ωB97X-D3(BJ) run on gaseous SiCl3(iPr-amd), name: trichloro(N,N'-diisopropylacetamidinato)silane finished: Hirshfeld charge on the Si atom = 0.36 e, least positive Hirshfeld charge on one Cl atom = -0.20 e, most positive Hirshfeld charge on one Cl atom = -0.14 e, Hirshfeld charge on the N,N'-diisopropylacetamidinato ligand = 0.13 e